DFT results

hexagonal Co$_6$Ge$_3$HfSi$_3$ in P$\bar{6}$m2, hexagonal was studied in MACE-MPA-0 (machine-learned potential), where its atomic volume equals 13 A^3/atom.

Within PET-MAD-S 1.6 (machine-learned potential), orthorhombic AsIn$_6$P$_5$ in C222, orthorhombic (-2.4% biaxial (001) strain at constant perpendicular cell length) is found to have a strain energy per atom of 13.57 meV atom⁻¹ and a ⟨σ$_∥$⟩ (tension positive) of -3.650 GPa.